Relaxed structures from a DFT study of these cases, among others:
- the reaction HCl(g) → HCl(surface, split or whole) on initially bare GaAs(110), after adsorbing 0.7 HCl per nm²
- the removal of one surface atom as GaCl(g) on initially bare GaAs(110), after adsorbing 0.7 HCl per nm²
- the removal of one surface atom as Ga(g) on bare GaAs(110)
- the reaction HCl(g) → HCl(surface, split or whole) on initially bare GaAs(110), after adsorbing 2.2 HCl per nm²
- the removal of one surface atom as GaCl(g) on initially bare GaAs(110), after adsorbing 2.2 HCl per nm²
- the removal of one surface atom as GaCl3(g) on initially bare GaAs(110), after adsorbing 2.2 HCl per nm²
- the removal of one surface atom as AsCl3(g) on initially bare GaAs(110), after adsorbing 2.2 HCl per nm²
- the reaction HCl(g) → HCl(surface, split or whole) on initially bare GaAs(110), after adsorbing 4.4 HCl per nm²

They can include metastable forms and reference structures, such as a clean host or a free molecule. Learned potentials proposed many of the starting structures, and made any amorphous part.

The surface at one coverage (As30ClGa30H), relaxed in r2SCAN+rVV10 with the first 24 atoms held:
62
Lattice="11.9803 0 0 0 11.2952 0 0 0 28" pbc="T T F"
As 1.997 1.584 2
As 5.99 1.583 2.001
As 9.984 1.584 2
As 1.997 7.231 2
As 5.99 7.231 2
As 9.984 7.231 2
Ga 0 0.397 2.671
Ga 3.993 0.396 2.671
Ga 7.987 0.396 2.671
Ga 0 6.044 2.671
Ga 3.993 6.044 2.671
Ga 7.987 6.044 2.671
Ga 1.996 2.787 4.159
Ga 5.99 2.787 4.159
Ga 9.984 2.787 4.159
As 0 4.211 4.239
As 3.993 4.21 4.239
As 7.987 4.21 4.239
Ga 1.997 8.434 4.158
Ga 5.99 8.434 4.159
Ga 9.984 8.434 4.158
As 0 9.858 4.238
As 3.993 9.858 4.238
As 7.987 9.858 4.238
Ga 3.988 0.009 6.231
Ga 7.99 0.013 6.227
As 1.989 1.436 6.232
As 5.988 1.443 6.242
As 9.994 1.432 6.224
Ga 0.008 5.638 6.242
Ga 3.977 5.631 6.25
Ga 7.995 5.647 6.227
As 1.998 7.077 6.227
As 5.983 7.058 6.202
As 9.989 7.071 6.229
Ga 0.002 11.286 6.232
As 0.013 4.222 8.25
As 3.98 4.246 8.25
As 7.994 4.178 8.202
Ga 5.98 8.506 8.175
As 0.01 9.841 8.217
As 3.968 9.873 8.232
As 8.001 9.864 8.218
Ga 2.016 2.786 8.308
Ga 5.949 2.792 8.329
Ga 10.008 2.776 8.296
Ga 2 8.395 8.313
Ga 9.989 8.432 8.288
Ga 0.006 0.384 9.777
Ga 3.988 0.418 9.809
Ga 7.981 0.41 9.78
Ga 8.16 5.962 9.784
Ga 0.03 6.057 9.833
As 5.964 6.96 10.091
Ga 3.789 5.683 10.225
As 1.98 1.584 10.471
As 5.997 1.585 10.484
As 9.989 1.573 10.45
As 1.982 7.282 10.491
As 10.016 7.265 10.491
H 6.126 7.895 11.265
Cl 4.001 4.459 12.023

The surface at one coverage (As30Cl3Ga30H3), relaxed in r2SCAN+rVV10 with the first 24 atoms held:
66
Lattice="11.9803 0 0 0 11.2952 0 0 0 28" pbc="T T F"
As 1.997 1.584 2
As 5.99 1.583 2.001
As 9.984 1.584 2
As 1.997 7.231 2
As 5.99 7.231 2
As 9.984 7.231 2
Ga 0 0.397 2.671
Ga 3.993 0.396 2.671
Ga 7.987 0.396 2.671
Ga 0 6.044 2.671
Ga 3.993 6.044 2.671
Ga 7.987 6.044 2.671
Ga 1.996 2.787 4.159
Ga 5.99 2.787 4.159
Ga 9.984 2.787 4.159
As 0 4.211 4.239
As 3.993 4.21 4.239
As 7.987 4.21 4.239
Ga 1.997 8.434 4.158
Ga 5.99 8.434 4.159
Ga 9.984 8.434 4.158
As 0 9.858 4.238
As 3.993 9.858 4.238
As 7.987 9.858 4.238
As 1.993 1.421 6.216
As 5.995 1.405 6.203
As 9.982 1.421 6.224
Ga 7.986 5.64 6.238
Ga 11.967 5.644 6.23
Ga 4.006 5.665 6.229
As 1.99 7.069 6.212
As 6.001 7.087 6.233
As 9.979 7.071 6.225
Ga 8.001 11.276 6.241
Ga 3.991 11.284 6.25
Ga 11.97 11.282 6.251
Ga 2.038 2.843 8.216
Ga 5.959 2.861 8.166
As 7.998 4.202 8.232
As 11.958 4.181 8.216
As 3.997 4.284 8.226
Ga 1.99 8.496 8.209
As 7.994 9.814 8.223
As 4.01 9.865 8.237
As 11.968 9.896 8.247
Ga 9.97 2.729 8.309
Ga 5.966 8.382 8.342
Ga 10.021 8.416 8.292
Ga 8.173 0.298 9.822
Ga 7.962 6.039 9.808
Ga 11.816 5.972 9.81
As 1.96 1.341 10.135
As 5.992 1.331 10.103
As 2.026 6.961 10.138
Ga 11.831 0.048 10.228
Ga 4.194 5.699 10.224
Ga 3.955 11.244 10.246
As 9.998 1.629 10.513
As 6.025 7.259 10.514
As 9.937 7.251 10.495
H 2.017 2.238 11.342
H 6.093 2.235 11.301
H 1.867 7.909 11.296
Cl 4.041 4.301 11.918
Cl 11.976 10.031 11.974
Cl 3.999 10.05 12.053

The surface at one coverage (As30Cl6Ga30H6), relaxed in r2SCAN+rVV10 with the first 24 atoms held:
72
Lattice="11.9803 0 0 0 11.2952 0 0 0 28" pbc="T T F"
As 1.997 1.584 2
As 5.99 1.583 2.001
As 9.984 1.584 2
As 1.997 7.231 2
As 5.99 7.231 2
As 9.984 7.231 2
Ga 0 0.397 2.671
Ga 3.993 0.396 2.671
Ga 7.987 0.396 2.671
Ga 0 6.044 2.671
Ga 3.993 6.044 2.671
Ga 7.987 6.044 2.671
Ga 1.996 2.787 4.159
Ga 5.99 2.787 4.159
Ga 9.984 2.787 4.159
As 0 4.211 4.239
As 3.993 4.21 4.239
As 7.987 4.21 4.239
Ga 1.997 8.434 4.158
Ga 5.99 8.434 4.159
Ga 9.984 8.434 4.158
As 0 9.858 4.238
As 3.993 9.858 4.238
As 7.987 9.858 4.238
As 1.997 1.411 6.208
As 5.99 1.411 6.208
As 9.984 1.411 6.208
Ga 0 5.635 6.248
Ga 3.993 5.635 6.247
Ga 7.987 5.635 6.248
As 1.997 7.058 6.208
As 5.99 7.058 6.208
As 9.983 7.058 6.208
Ga 0 11.283 6.247
Ga 3.993 11.283 6.247
Ga 7.987 11.283 6.247
Ga 1.997 2.817 8.205
Ga 5.99 2.817 8.205
Ga 9.984 2.817 8.206
As 0 4.223 8.234
As 3.993 4.223 8.234
As 7.987 4.223 8.234
Ga 1.997 8.465 8.205
Ga 5.99 8.465 8.205
Ga 9.984 8.465 8.205
As 0 9.87 8.234
As 3.993 9.87 8.234
As 7.987 9.87 8.234
As 1.996 1.337 10.157
As 5.99 1.337 10.157
As 9.983 1.337 10.157
As 1.997 6.985 10.157
As 5.99 6.985 10.157
As 9.983 6.985 10.157
Ga 0 5.596 10.255
Ga 3.993 5.596 10.255
Ga 7.987 5.596 10.255
Ga 0 11.243 10.255
Ga 3.993 11.244 10.255
Ga 7.987 11.244 10.255
H 1.996 2.227 11.368
H 5.99 2.227 11.368
H 9.983 2.227 11.368
H 1.996 7.874 11.368
H 5.99 7.874 11.368
H 9.983 7.874 11.368
Cl 0 4.299 11.997
Cl 3.994 4.298 11.996
Cl 7.987 4.298 11.996
Cl 0 9.946 11.996
Cl 3.994 9.946 11.996
Cl 7.987 9.946 11.996

The surface at one coverage (As30Cl9Ga30H9), relaxed in r2SCAN+rVV10 with the first 24 atoms held:
78
Lattice="11.9803 0 0 0 11.2952 0 0 0 28" pbc="T T F"
As 1.997 1.584 2
As 5.99 1.583 2.001
As 9.984 1.584 2
As 1.997 7.231 2
As 5.99 7.231 2
As 9.984 7.231 2
Ga 0 0.397 2.671
Ga 3.993 0.396 2.671
Ga 7.987 0.396 2.671
Ga 0 6.044 2.671
Ga 3.993 6.044 2.671
Ga 7.987 6.044 2.671
Ga 1.996 2.787 4.159
Ga 5.99 2.787 4.159
Ga 9.984 2.787 4.159
As 0 4.211 4.239
As 3.993 4.21 4.239
As 7.987 4.21 4.239
Ga 1.997 8.434 4.158
Ga 5.99 8.434 4.159
Ga 9.984 8.434 4.158
As 0 9.858 4.238
As 3.993 9.858 4.238
As 7.987 9.858 4.238
As 1.997 1.419 6.224
As 5.99 1.419 6.224
As 9.984 1.419 6.224
Ga 0 5.65 6.233
Ga 3.993 5.649 6.232
Ga 7.987 5.649 6.232
As 1.996 7.05 6.186
As 5.99 7.05 6.186
As 9.983 7.05 6.186
Ga 0 11.281 6.255
Ga 3.994 11.281 6.255
Ga 7.987 11.281 6.255
As 0 4.186 8.195
As 3.993 4.186 8.195
As 7.987 4.186 8.195
Ga 1.997 8.425 8.192
Ga 5.991 8.425 8.192
Ga 9.984 8.426 8.192
As 0 9.815 8.197
As 3.994 9.815 8.196
As 7.987 9.815 8.196
Ga 1.997 2.794 8.255
Ga 5.99 2.794 8.255
Ga 9.984 2.794 8.255
H -0.001 5.054 9.423
H 3.993 5.054 9.422
H 7.986 5.054 9.422
Cl 1.998 7.13 9.933
Cl 5.991 7.129 9.933
Cl 9.985 7.13 9.933
As 1.997 1.293 10.176
As 5.99 1.293 10.176
As 9.984 1.293 10.175
Ga 0.001 11.18 10.183
Ga 3.994 11.18 10.183
Ga 7.987 11.181 10.183
Cl 1.988 4.585 12.128
Cl 5.981 4.584 12.129
Cl 9.974 4.585 12.128
Cl 0.004 10.102 12.078
Cl 3.998 10.101 12.078
Cl 7.991 10.102 12.078
Ga 1.994 2.429 12.291
Ga 5.988 2.429 12.292
Ga 9.981 2.429 12.291
As 3.99 1.97 13.629
As 7.984 1.971 13.629
As 11.977 1.971 13.629
H 3.988 0.68 14.382
H 7.982 0.681 14.383
H 11.975 0.682 14.383
H 3.991 2.97 14.75
H 7.984 2.971 14.749
H 11.978 2.972 14.749

The surface at one coverage (As30Cl12Ga30H12), relaxed in r2SCAN+rVV10 with the first 24 atoms held:
84
Lattice="11.9803 0 0 0 11.2952 0 0 0 28" pbc="T T F"
As 1.997 1.584 2
As 5.99 1.583 2.001
As 9.984 1.584 2
As 1.997 7.231 2
As 5.99 7.231 2
As 9.984 7.231 2
Ga 0 0.397 2.671
Ga 3.993 0.396 2.671
Ga 7.987 0.396 2.671
Ga 0 6.044 2.671
Ga 3.993 6.044 2.671
Ga 7.987 6.044 2.671
Ga 1.996 2.787 4.159
Ga 5.99 2.787 4.159
Ga 9.984 2.787 4.159
As 0 4.211 4.239
As 3.993 4.21 4.239
As 7.987 4.21 4.239
Ga 1.997 8.434 4.158
Ga 5.99 8.434 4.159
Ga 9.984 8.434 4.158
As 0 9.858 4.238
As 3.993 9.858 4.238
As 7.987 9.858 4.238
As 1.999 1.389 6.201
As 5.988 1.397 6.206
Ga -0.001 5.654 6.227
Ga 3.985 5.67 6.211
Ga 7.992 5.666 6.226
As 1.99 7.078 6.214
As 5.985 7.066 6.199
As 9.992 7.065 6.19
Ga 7.996 11.277 6.245
As 9.987 1.419 6.25
Ga 3.996 11.249 6.286
Ga 11.975 11.265 6.273
As 3.987 4.173 8.133
Ga 1.982 2.785 8.196
Ga 5.998 2.801 8.201
As 7.997 4.181 8.169
As 11.964 4.169 8.166
Ga 5.987 8.419 8.235
Ga 10.008 8.446 8.2
As 7.991 9.81 8.175
Ga 9.974 2.756 8.327
Ga 1.991 8.438 8.256
As 3.995 9.841 8.295
As 0.006 9.867 8.273
H 3.98 5.073 9.333
H 0.048 5.05 9.379
H 7.946 5.058 9.388
Cl 5.994 7.041 9.927
Cl 10.029 7.088 9.907
Cl 2.017 7.069 9.952
As 6.038 1.296 10.118
As 1.977 1.371 10.181
Ga 8.042 11.164 10.162
Ga 11.948 11.232 10.307
Ga 3.988 11.273 10.279
As 9.959 1.355 10.351
H 6.091 2.172 11.342
H 9.369 5.053 11.472
Cl 7.927 9.767 11.829
Cl 3.953 4.079 11.92
Ga 1.968 2.881 12.042
H 7.401 4.258 11.952
Cl 0.434 4.386 12.045
Cl 0.109 9.987 12.072
Cl 4.034 10.296 12.224
Ga 9.542 2.448 12.53
As 8.635 4.672 12.747
Cl 5.392 6.867 13.582
H 6.601 0.439 13.83
H 1.804 0.173 13.994
As 8.025 0.888 13.972
Cl 11.12 1.821 13.973
Ga 4.494 5.008 14.048
As 2.309 1.57 14.124
H 8.692 10.917 14.395
H 3.752 1.391 14.475
Cl 5.809 3.461 14.809
Cl 2.597 4.969 15.052
H 7.946 1.578 15.304
H 1.72 2.074 15.394
